{"formula": "the gas-phase reaction Sn(OH)2 → Sn(OH) + OH", "xc": "ωB97M(2)//PBE0-D3(BJ)", "remark": "not checked against measurements", "bond dissociation enthalpy at 298 K [kJ/mol]": 406.9}
{"formula": "gas-phase reaction LuI3 → LuI2 + I", "xc": "CCSD(T)//PBE0-D3(BJ)", "remark": "not checked against measurements", "bond dissociation enthalpy at 298 K [kJ/mol]": 364.5}
{"formula": "the gas-phase reaction HfF4(PH3) → HfF4 + PH3", "xc": "CCSD(T)//PBE0-D3(BJ)", "remark": "not checked against measurements", "bond dissociation enthalpy at 298 K [kJ/mol]": 39.2}
{"formula": "gas-phase reaction Si(nBu)(NMe2)3 → Si(NMe2)3 + nBu", "xc": "PBE0-D3(BJ)", "bond dissociation enthalpy at 298 K [kJ/mol]": 353.9, "reaction entropy at 298 K and 1 bar [J/(mol K)]": 222}
{"formula": "the gas-phase reaction SnCl2(NCMe) → SnCl2 + MeCN", "case": "NCMe: acetonitrile", "xc": "CCSD(T)//PBE0-D3(BJ)", "remark": "not checked against measurements", "bond dissociation enthalpy at 298 K [kJ/mol]": 53.1}
{"formula": "gas-phase reaction ScCl3(AsH3) → ScCl3 + AsH3", "xc": "PBE0-D3(BJ)", "remark": "not checked against measurements", "bond dissociation enthalpy at 298 K [kJ/mol]": 78.5, "reaction entropy at 298 K and 1 bar [J/(mol K)]": 135}
{"formula": "gas-phase reaction Ge(allyl)2 → Ge(allyl) + allyl", "xc": "r2SCAN-D4//PBE0-D3(BJ)", "remark": "not checked against measurements", "bond dissociation enthalpy at 298 K [kJ/mol]": 176.3}
{"formula": "the gas-phase reaction AlH3(CO) → AlH3 + CO", "xc": "r2SCAN-D4//PBE0-D3(BJ)", "remark": "this method missed its lab check", "bond dissociation enthalpy at 298 K [kJ/mol]": 60.3}